First-principles data

With PBEsol, we obtain for a nitrogen dopant on an oxygen site in CGa2O [R3m, #160] (1 in 7) a ΔE_sub of 1.90 eV. With PET-OMat-S (machine-learned potential), we obtain for a lead dopant on an indium site (site 1 of 2) in ordered In0.5Ga0.5Se0.75Te0.25 [P3m1, #156] (1 in 8) (remark: doubtful: it includes the strain energy of another functional's geometry) a ΔE_sub of 1.06 eV.